Computed values

r2SCAN+rVV10 run on ordered KCdWTe2I1.5Cl1.5 (R3) (remark: with spin-orbit coupling) finished: energy above the convex hull of competing phases = 76 meV/atom
HSE06 run on Cu3Au3Ta2Se8 (R3m) (remark: with spin-orbit coupling) finished: energy above the convex hull of competing phases = 52 meV/atom
r2SCAN+rVV10 run on Rb2SnCl2F2 (Pnma) finished: energy above the convex hull of competing phases = 14 meV/atom
r²SCAN run on CrZrV2O6 (R3) finished: energy above the convex hull of competing phases = 37 meV/atom
r²SCAN run on Cs4CdGa12Bi6P4 (I-43m) (remark: with spin-orbit coupling) finished: energy above the convex hull of competing phases = 43 meV/atom
r²SCAN run on Gd2Mn2Ni5Cu3 (Cmcm) finished: energy above the convex hull of competing phases = 10 meV/atom, E_coh = 4.38 eV/atom, D(EF) = 0.43 per eV per atom
r²SCAN run on CrMnSi4 (P6222) finished: energy above the convex hull of competing phases = 65 meV/atom, E_coh = 4.42 eV/atom
r²SCAN run on WRe3 (P63/mmc) finished: energy above the convex hull of competing phases = 176 meV/atom, D(EF) = 1.02 per eV per atom
r2SCAN+rVV10 run on Tl2HgS2 (P-1) finished: energy above the convex hull of competing phases = 32 meV/atom
r2SCAN+rVV10 run on LiZr2RhIrCuSn2 (P-4m2) (remark: with spin-orbit coupling) finished: energy above the convex hull of competing phases = 51 meV/atom
r²SCAN run on Pd2TiO6 (P21/m) finished: energy above the convex hull of competing phases = 34 meV/atom
r²SCAN run on Ni3Sb (Pm-3m) finished: energy above the convex hull of competing phases = 40 meV/atom, D(EF) = 0.83 per eV per atom
r²SCAN run on Si3B3O9N (R32) finished: energy above the convex hull of competing phases = 54 meV/atom
r²SCAN run on CaLaSiI3 (P-3m1) finished: energy above the convex hull of competing phases = 13 meV/atom
r2SCAN+rVV10 run on Ra2AuAs (Fm-3m) finished: energy above the convex hull of competing phases = 5 meV/atom
r2SCAN+rVV10 run on Li15Mg9Pd11AgSn12 (P3m1) finished: energy above the convex hull of competing phases = -3 meV/atom, E_coh = 3.38 eV/atom, D(EF) = 0.27 per eV per atom